DFT results

- orthorhombic SbCl2F (Pnma, No. 62): HSE06+D3 (remark: with a line 90% as strong at 75 cm⁻¹) HSE06 frequency of the most intense IR mode 269 cm-1
- orthorhombic BaSrCeO4 (Pmc2_1, No. 26): hybrid DFT (HSE06) (remark: with a line 81% as strong at 317 cm⁻¹) HSE06 frequency of the most intense IR mode 217 cm-1
- rhombohedral Ba3ScRuO6 (R-3c, No. 167): hybrid DFT (HSE06) (remark: with a line 84% as strong at 287 cm⁻¹) HSE06 frequency of the most intense IR mode 516 cm-1
- trigonal AgAlP2Se3S3 (P-3, No. 147): HSE06+D3 (remark: relaxed again to a c axis 14% shorter than its try's, with a line 90% as strong at 287 cm⁻¹) HSE06 frequency of the most intense IR mode 567 cm-1
- orthorhombic Cd2ZnO3 (Cmc2_1, No. 36): HSE06+D3 (remark: with a line 96% as strong at 325 cm⁻¹) HSE06 frequency of the most intense IR mode 383 cm-1
- cubic Ba2MgIrO6 (Fm-3m, No. 225): hybrid DFT (HSE06) (remark: with a line 98% as strong at 606 cm⁻¹) HSE06 frequency of the most intense IR mode 275 cm-1
- ilmenite-type TiSnO3: HSE06+D3 (remark: with a line 92% as strong at 415 cm⁻¹) HSE06 frequency of the most intense IR mode 268 cm-1
- rhombohedral Y6BeI12 (R-3, No. 148): hybrid DFT (HSE06) HSE06 frequency of the most intense IR mode 457 cm-1, integrated molar absorption coefficient of the strongest IR line at the HSE06 level 3479 km/mol per formula unit, volume-normalised total infrared band strength at the HSE06 level 9.49 km/mol per Å³, HSE06 intensity of the strongest IR band as a share of the total IR intensity 49 %, highest Γ-point phonon frequency without LO–TO splitting (HSE06) 473 cm-1